Computed values

DFT (PBEsol) run on FeCoB2 (space group Pmc21), (010) surface, 3.9 Å film finished: workfunction = 4.55 eV
DFT (r2SCAN) run on TaNb3O8 (010) surface (space group Cmmm, orthorhombic), 10.4 Å thick layer finished: workfunction = 3.73 eV
PBE+D3(BJ) run on face-centered cubic gold (311) surface, 11.1 Å thick layer finished: workfunction = 5.04 eV [expt.: Au (Fm-3m): work function = 4.9 eV (value at 0 K)]
DFT (r2SCAN) run on lutetium nickel borocarbide (LuNi2B2C) (space group I4/mmm, tetragonal), (100) face, 7.0 Å thick layer finished: workfunction = 4.29 eV